Crystal; Space group; Case; Theory; Calculated E_g (direct) [eV]; measured
W₂ZnMgO₈; P2; -; GGA-PBE; 3.143; -
Sn₂SiGeO₈; P1; -; PBE0; 5.039; -
rorisite (CaFCl); P4/nmm; -; GW (G0W0@PBEsol); 8.905; -
GeSi₂; Cm; at 6 GPa; AM05; 0.453; -
wurtzite AlN; P63mc; -; GGA-PBE; 4.368; band gap 6.2 eV (2H, direct)
alpha-LiSiNO; -; -1.2% uniaxial strain along [010]; HSE06@PBE; 6.956; -
ZnSn₅O₆; Pmm2; +2% uniaxial strain along [010]; PBE+D3(BJ); 1.440; -
CdCaAsBr; Pmm2; -; DFT-LDA; 1.330; -
TiZrSr₂O₆; I4/m; -; HSE; 4.157; -
TiGe₂O₆; C2; -; HSE03; 5.793; -
Rb2PdF6; Fm-3m; -2% biaxial strain in the (001) plane; PBEsol+SOC; 2.142; -
Si₃GeO₈; C2; +1.12% shear strain between [010] and [001]; PBE+SOC; 4.826; -
Rb₂N₂O₃Se₂S; Pm; +1.6% biaxial strain in the (001) plane, other dimensions held; HSE06@PBE; 2.164; -
SnSi₅C₆; P3m1; -1.2% biaxial strain in the (0001) plane; GFN1-xTB (tight binding); 2.462; -
zinc-blende GaN; F-43m; -; PBE0; 3.326; band gap 3.23 eV (zincblende, direct, modulated photoreflectance)
SnCdO₂; P2₁/m; -; HSE06@PBE; 1.756; -